rev-vdW-DF2 run on α-cristobalite SiO2(101) surface with 4.9 single silanol groups per nm², band of the O-H stretch of OH bonded to Hf (the 2nd highest in wavenumber of 3 such; one mode per cell) at the reacting site before the step Hf-O-H* + InMe3 → Hf-O-InMe2* + CH4 (earlier: HfCl4 binds at O-H and loses Cl as HCl, then H2O replaces the grafted group's Cl with OH, releasing HCl (three times)), 1.6 nm² cell finished: d_avg of the bonds involved in the stretching mode = 0.969 Å